First-principles data

ZrBa₂Si₂O₈ (No. 100) | GGA-PBE | m_e* 0.50 m₀
Zn₄CdMgO₆ (No. 8) | mBJ | m_e* 0.35 m₀
HgBe5Te6 (Cm) | SCAN | m_e* 0.32 m₀
GeTiO₄ (No. 31) | GGA-PBEsol | m_e* 0.64 m₀
Al₂GaPAs₂ (No. 8), (001) in-plane biaxial strain of -1.5% | GGA-PBE | m_e* 0.35 m₀
InBN2 (P3m1) | GGA-PBEsol | m_e* 0.18 m₀
Hf₃GeO₈ (No. 115), pressure: 12 GPa | GGA-PBE | m_e* 0.36 m₀
WTeMo₂O₁₂ (No. 75), (100) in-plane biaxial strain of -1.5% | GGA-PBEsol (remark: doubtful) | m_e* 0.22 m₀
ordered Hf₀.₅Zr₀.₅O₂ (No. 123) | GGA-PBEsol (remark: doubtful) | m_e* 0.80 m₀
ordered In₀.₂₅Al₀.₇₅N (No. 156), pressure: 4 GPa | GGA-PBEsol | m_e* 0.27 m₀
As₄P₃Cl₃ (No. 7) | PBE+D3(BJ) | m_e* 0.53 m₀
WSnO₅ (No. 107) | PW91 | m_e* 0.82 m₀